Crystal  Space group  Case  Functional  Remark  Result
TaS2  Pa-3  -  r²SCAN  doubtful: it includes the strain energy of another functional's geometry  energy relative to the P42/mnm structure 285.0 meV/atom
C10H2F4O2Te  P-1  -  OFR2  doubtful  hole mass (harmonic mean over directions) 5.947 m_e
Pb-Ga compound PbGa2  I4/mmm  -  HSE  doubtful  mean Fermi velocity 12.74 10⁵ m/s
Sr4Sb2O  I4mm  -  HSE  -  calculated band gap 1.58 eV
AgSi2Bi2As  Cc  -  vdW-DF3-opt2  -  density of states within about 0.4 eV of the Fermi level 0.255 states/eV per atom
FePtAuCu  I-4m2  -  vdW-DF2  -  calculated band gap 0.00 eV
C7H8Se  P2_1  -  HSE06+D3  doubtful  mean electron effective mass 1.54 m_e
YZrN2  P4/mmm  -  GGA-PBEsol  -  elastic Debye temperature 677.5 K
GeSi11  P31m  -  PET-OMAD-S (machine-learned potential)  -  volume 20.2 Å³/atom
NiFeYBaO5  P4mm  -  r²SCAN  -  reflectance at 589 nm 18.31 %; refractive index at 589 nm 2.368; extinction coefficient at 589 nm 0.502; refractive index at 193 nm 2.255; extinction coefficient at 193 nm 0.749
rubidium niobium sulfide RbNbS3  Amm2  -  RPA@r2SCAN  doubtful: it includes the strain energy of another functional's geometry  formation energy -1.21 eV/atom
Mo-Ag compound MoAg  Pmma  -  r²SCAN  -  density 10.41 g/cm³; mean distance to the nearest neighbour 2.678 Å; lattice constant a 4.605 Å; lattice constant b 2.688 Å; lattice constant c 5.253 Å; mean distance from the Ag site to its 12 nearest neighbours 2.863 Å
Fr2CuCl5  P4/mmm  +0.75% biaxial strain in the (001) plane  r²SCAN  doubtful: the k-mesh, or the interpolation on it, may be too coarse  largest spin moment on one atom 0.540 μB
Mo-Co-Ti compound MoCo2Ti  I4/mmm  -  GGA-PBEsol  -  density 8.709 g/cm³; mean distance to the nearest neighbour 2.575 Å; lattice constant a 3.772 Å; lattice constant c 7.013 Å; mean distance from the Ti site to its 12 nearest neighbours 2.606 Å
Ti2Nb2C3  R-3m  -  r²SCAN  -  volume 12.1 Å³/atom
Mg4Cd2Se3Te3  P3m1  -  r²SCAN  -  shear modulus (Hill average) 15.14 GPa; Young's modulus (Hill average) 40.72 GPa; elastic constant C11 68.12 GPa; elastic constant C12 33.00 GPa; elastic constant C13 29.05 GPa
tin lead silicide Sn5Pb4Si3  P3m1  -1.5% biaxial strain in the (11-20) plane  PET-OMat-S (machine-learned potential)  -  energy relative to the unstrained cell 3.258 meV/atom; mean in-plane stress, positive in tension -1.028 GPa
sodium lithium vanadium sulfide NaLiV2S4  P-3m1  -  TM  -  formation energy -1.23 eV/atom
Ta-W-Mo compound Ta6WMo5  Immm  -  r²SCAN  -  bulk modulus 243 GPa
C4H12F4O2Se2Sn2  P-1  at 8 GPa  HSE06+D3(BJ)  -  calculated smallest direct gap 4.589 eV
Pt6GaGe  I-42m  +0.8% biaxial strain in the (001) plane  r²SCAN  -  volume 15.2 Å³/atom
Sn4SSeTe2  Cmmm  at 2 GPa  r²SCAN  -  longest distance from Sn to its first shell of neighbours 3.125 Å; change in volume -3.764 %
SrInAlS4  P4/nbm  on the lattice of SrGaAlS4  r²SCAN  -  mean electron effective mass 0.31 m_e
PtVS2Se2  Pm  -  vdW-DF-cx  -  net magnetic moment 0.16 μB/atom